crystal & symmetry & system & experimental value & functional & remark & result \\
\hline
Cs₄PdPtC₄ & P3̄m1, #164 & (1,1) superlattice & - & r2SCAN meta-GGA & doubtful & hole mass (harmonic mean over directions) 0.500 m_e \\
wurtzite GaAs & - & - & GaAs (F-43m): hole mass = 0.45 m_e (300 K) & DFT (PBEsol) & - & hole mass (harmonic mean over directions) 0.080 m_e \\
AgAlSeS & I212121 & 1 + 1 superlattice & - & DFT (PBEsol) & doubtful & hole mass (harmonic mean over directions) 0.527 m_e \\
WMoSe2S2 & P-6m2 & 2 + 2 superlattice & - & DFT-LDA & - & hole mass (harmonic mean over directions) 0.770 m_e; highest zone-centre vibration of the computed cell 429.1 cm⁻¹ \\
A-type Sc₂O₃ & - & - & - & DFT (PBEsol) & - & hole mass (harmonic mean over directions) 0.791 m_e \\
Cs2CdPbF6 & R-3m & 2 + 2 superlattice & - & DFT-LDA & - & hole mass (harmonic mean over directions) 1.524 m_e \\
SnC & P6₃mc, #186 & - & - & DFT (PBEsol) & - & hole mass (harmonic mean over directions) 0.181 m_e \\
CsSnP & P63mc & - & - & r2SCAN meta-GGA & - & hole mass (harmonic mean over directions) 0.488 m_e \\
Ga₂ScAlAs₄ & Pm, #6 & (1,1) superlattice & - & DFT-LDA & doubtful & hole mass (harmonic mean over directions) 0.106 m_e \\
BaO₂ & Cmcm, #63 & - & - & DFT (PBEsol) & - & hole mass (harmonic mean over directions) 2.132 m_e \\
hydrophilite (CaCl₂) & - & - & - & DFT-LDA & doubtful & hole mass (harmonic mean over directions) 1.098 m_e \\
Zn₄TeSSe₂ & P3m1, #156 & (1,1) superlattice & - & DFT-LDA & - & hole mass (harmonic mean over directions) 0.249 m_e \\
GaAlAsP & P4̄m2, #115 & (2,2) superlattice & - & GLLB-SC & - & hole mass (harmonic mean over directions) 0.265 m_e \\
HfZrCl8 & P-1 & 2 + 2 superlattice & - & vdW-DF-cx & doubtful & hole mass (harmonic mean over directions) 1.991 m_e \\
SbAsS₂I₂ & P2₁/m, #11 & (4,4) superlattice & - & r2SCAN+D3(BJ) & doubtful & hole mass (harmonic mean over directions) 0.625 m_e \\
ScGaInN3 & Pm & 1 + 1 superlattice & - & AM05 & doubtful & hole mass (harmonic mean over directions) 0.745 m_e \\
cubic perovskite LaAlO₃ & - & - & - & DFT (PBEsol) & doubtful & hole mass (harmonic mean over directions) 0.882 m_e \\
Cd₂Pb₂SSeTe₂ & Pm, #6 & (1,1) superlattice & - & DFT-LDA & doubtful: the gap is so narrow that the bands may be inverted & hole mass (harmonic mean over directions) 0.166 m_e \\
hexagonal ZnSe & - & - & ZnSe (F-43m): hole mass = 0.6 m_e (density-of-states) & DFT-LDA & - & hole mass (harmonic mean over directions) 0.250 m_e \\
cubic perovskite MgRbF3 & Pm-3m & - & - & WC & doubtful & hole mass (harmonic mean over directions) 2.607 m_e \\
Bi2ScAlO6 & R3m & 1 + 1 superlattice & - & DFT-LDA & - & hole mass (harmonic mean over directions) 1.544 m_e \\
Ti2PdPtGeSi & Pmm2 & 1 + 1 superlattice & - & DFT-LDA & - & hole mass (harmonic mean over directions) 0.774 m_e \\
Ba₂TeSe & P4/mmm, #123 & (1,1) superlattice & - & DFT (PBEsol) & - & hole mass (harmonic mean over directions) 0.367 m_e \\
Sr2SeS & P4/mmm & 1 + 1 superlattice & - & AM05 & - & hole mass (harmonic mean over directions) 0.456 m_e \\
LiBiSn₂O₆ & R3, #146 & - & - & DFT-LDA & - & hole mass (harmonic mean over directions) 1.686 m_e \\
MgZnCd₂Te₄ & Pmm2, #25 & (1,1) superlattice & - & rSCAN & - & hole mass (harmonic mean over directions) 0.277 m_e \\
ScInN₂ & P3m1, #156 & (1,1) superlattice & - & LDA (VWN) & doubtful & hole mass (harmonic mean over directions) 0.609 m_e \\
ZrSnSe₂S₂ & P3m1, #156 & (2,2) superlattice & - & r2SCAN meta-GGA & - & hole mass (harmonic mean over directions) 0.379 m_e \\
TaNbO₄F₂ & Pmmm, #47 & (3,3) superlattice & - & DFT (PBE) & doubtful & hole mass (harmonic mean over directions) 1.682 m_e \\
CdMgZn₂Se₂S₂ & P4̄2m, #111 & (2,2) superlattice & - & vdW-DF & - & hole mass (harmonic mean over directions) 0.408 m_e \\
GaAlSbAs & Cm, #8 & (4,4) superlattice & - & DFT (PBE) & - & hole mass (harmonic mean over directions) 0.132 m_e \\
InGa₂AlAs₂P₂ & Pm, #6 & (3,3) superlattice & - & DFT (PBE) & - & hole mass (harmonic mean over directions) 0.178 m_e \\